DFT results

When the reaction OH* + PhCOOH → C7H5O2* + H2O (PhCOOH = benzoic acid) on amorphous Al2O3 with 7.2 OH/nm² (1.11 nm² cell) is calculated with rev-vdW-DF2//r2SCAN+rVV10 (remark: r2SCAN+rVV10 missed its lab check on barriers; a lower path may exist; an unconfirmed saddle; includes a surface proton's move; one patch of a glass that a learned potential made; the slab has a lower form), the activation barrier (from the adsorbed state) is 0.45 eV.

We ran rev-vdW-DF2//r2SCAN+rVV10 on the reaction aniline → NHPh* + H* (by N-H scission, opening one of the surface's Si-O bonds) on alpha-cristobalite SiO2(101) with a surface Cl concentration of 4.9 atoms nm⁻² (1.63 nm² cell) (remark: r2SCAN+rVV10 missed its lab check on barriers) and found that its activation barrier (from the adsorbed state) is 1.67 eV and its transition-state energy (relative to the separated reactants) is 1.29 eV.